First-principles data

Ni₂La₃Si₂N₃ [I4/mmm] was studied in r2SCAN meta-GGA, where its net magnetic moment μ equals 0.00 Bohr magnetons per atom.
Within r2SCAN meta-GGA, B2 GaRh (110) (remark: on (110), next to Rh) is found to have a r²SCAN barrier height ΔE‡ for dissociating adsorbed H₂ of 0.07 eV, a transition-state energy ETS for dissociative adsorption of H₂ (r²SCAN) of -0.39 eV and a r²SCAN co-adsorption energy of adjacent H₂ fragments of -0.44 eV.